DFT results

We ran WC on hcp Ir (space group P63/mmc) (remark: doubtful: it includes the strain energy of another functional's geometry) and found that its energy relative to the fcc structure is 81.70 meV/atom. When Cu (space group R-3m) is calculated with RPA@r²SCAN, the energy relative to the fcc structure is -4.16 meV/atom. When hcp Pb (space group P63/mmc) (started as hcp) is calculated with HSE06 hybrid DFT (remark: doubtful: it includes the strain energy of another functional's geometry), the energy relative to the fcc structure is 22.19 meV/atom. We ran MEAM (force field) on Rh (space group No. 194) and found that its energy relative to the fcc structure is 16.63 meV/atom.